Simulation summary

We ran HLE17 on In4AlPSb4 [No. 44] and found that its DOS near E_F (about ±0.2 eV) is 0.013 states/eV per atom.
We ran mBEEF on La2Pd2Te(100) [No. 127] (3.9-Å-thick slab) and found that its work function φ is 3.44 eV.
When LaAgO [No. 129] is calculated with MACE-MPA-0 (machine-learned potential), the C44 is 18.64 GPa, the Poisson's ratio (Hill) is 0.284, the longitudinal wave speed c_L in a polycrystal is 3.603 km s⁻¹, the polycrystalline transverse sound velocity is 1.978 km s⁻¹ and the θ_D from the mean sound velocity is 236.9 K.
When a neutral vacancy on the Ag sublattice (VAg) (site 2 of 2) in Ag2GaSnSe4 [No. 82] (40-atom supercell) is calculated with DFT (r2SCAN), the DOS near E_F (about ±0.4 eV) is 0.197 states/eV per atom.
When neutral Cr on the Si site (CrSi) in CrSi2 [No. 70] (supercell of 36 atoms, under silicon-rich conditions) is calculated with DFT-PBEsol, the defect formation enthalpy ΔH_f is 2.94 eV.
We ran DFT-PBEsol on Pt12CoNi2 [No. 87] and found that its volume per atom is 14.2 Å3/atom.
When ZrCo2Al(110) [No. 225] (6.4-Å-thick slab) is calculated with DFT (LDA), the work function φ is 4.41 eV.
When the (010) surface of InGa4PAs4 [Imm2] (8.1 Å film) is calculated with PBEsol+D3(BJ), the EA is 3.92 eV.